Calculated properties

| Compound | Symmetry | Case | Functional | Remark | Result |
|---|---|---|---|---|---|
| HfRhPdSn | No. 216 | neutral Sn vacancy, 32-atom host supercell | PBEsol | - | DOS within ~0.4 eV of E_F 0.572 states/eV per atom |
| ZrTiSe4 | P2/m | Mg substituting for Ti, 1 in 4 | r2SCAN | - | DOS within ~0.4 eV of E_F 0.314 states/eV per atom |
| Au2Cu2Sn | I4mm | - | HSE06 | - | DOS within ~0.4 eV of E_F 0.237 states/eV per atom |
| L12 Fe₃Ge | - | Cr incorporated on the Fe sublattice, site fraction 1/24 | PBEsol | - | DOS within ~0.4 eV of E_F 0.881 states/eV per atom; near-E_F spin polarization -40.87 %; total spin magnetic moment of the cell 50.72 μB; largest on-site spin moment 2.251 μB |
| PtPdTe₃S | - | sheet | LDA | - | DOS within ~0.4 eV of E_F 0.473 states/eV per atom |
| HfNbPtS₆ | No. 156 | - | r2SCAN+rVV10 | - | DOS within ~0.4 eV of E_F 0.233 states/eV per atom |
| V₁₂Ga₃Sn | No. 47 | neutral vanadium antisite on the Ga site (site 2 of 2), 32-atom host supercell | PBEsol | - | DOS within ~0.4 eV of E_F 1.276 states/eV per atom |
| Ca₂Pt₃CuGa₄ | No. 115 | - | HSE06 | - | DOS within ~0.4 eV of E_F 0.410 states/eV per atom |
| AuSe₆Br₂ | No. 2 | Cl incorporated on the Br sublattice, site fraction 1/6 | r2SCAN+D3(BJ) | doubtful: the average over energy may be far from the value at the Fermi level itself, and can even change the other way | DOS within ~0.4 eV of E_F 0.291 states/eV per atom |
| Ba₃SrAu₄ | No. 229 | neutral Sr vacancy, 32-atom host supercell | PBEsol | - | DOS within ~0.4 eV of E_F 0.678 states/eV per atom |
| TiMo₂Al | No. 216 | - | r2SCAN+rVV10 | - | DOS within ~0.4 eV of E_F 0.858 states/eV per atom |
| Ga8Al3 | C2/m | - | TM | - | DOS within ~0.4 eV of E_F 0.376 states/eV per atom |
| Sc₃Ir₂Ga₃ | No. 157 | Lu incorporated on the Sc sublattice, site fraction 1/9 | OFR2 | - | DOS within ~0.4 eV of E_F 0.597 states/eV per atom |
| RbMnVBr₆ | No. 149 | - | LDA | - | DOS within ~0.4 eV of E_F 0.484 states/eV per atom; near-E_F spin polarization 100 %; largest on-site spin moment 4.511 μB |
| BaAg₂Ge₂ | No. 139 | Ga incorporated on the Ge sublattice, Ga doping level: 10% | optB88-vdW | - | DOS within ~0.4 eV of E_F 0.396 states/eV per atom |
| Ti2IrSi2 | P4/mbm | Co substituting for Ir, 1 in 8 | PBEsol | - | DOS within ~0.4 eV of E_F 0.536 states/eV per atom |
| YScCSe | No. 186 | neutral Se vacancy, 32-atom host supercell | MS1 | - | DOS within ~0.4 eV of E_F 0.221 states/eV per atom |
| 4Hc-TaSe₂ | No. 186 | Hf incorporated on the Ta sublattice (site 1 of 2), site fraction 1/16 | HSEsol | doubtful: the cells may differ in a second way, such as a distortion that only some of them made, so their differences needn't come from the stated change | DOS within ~0.4 eV of E_F 0.411 states/eV per atom |
| Ti₃Se₄ | No. 176 | C incorporated on the Se sublattice (6-fold site), site fraction 1/16 | HSE06 | doubtful: the average over energy may be far from the value at the Fermi level itself, and can even change the other way | DOS within ~0.4 eV of E_F 0.388 states/eV per atom |
| GaAlSb₂ | No. 21 | Te incorporated on the Sb sublattice, Te doping level: 6.25% | rev-vdW-DF2 | - | DOS within ~0.4 eV of E_F 0.393 states/eV per atom |
| InGaSb2 | R3m | - | LDA | - | DOS within ~0.4 eV of E_F 0.076 states/eV per atom |
| PtAg₃ | No. 221 | Sb incorporated on the Ag sublattice, site fraction 1/24 | r2SCAN | - | DOS within ~0.4 eV of E_F 0.257 states/eV per atom |
| TiNi₂Cu | No. 123 | - | r2SCAN+SOC | - | DOS within ~0.4 eV of E_F 0.458 states/eV per atom |
| AlBiS2 | C2/m | Sn substituting for Al, 1 in 8 | PBEsol | - | DOS within ~0.4 eV of E_F 0.137 states/eV per atom |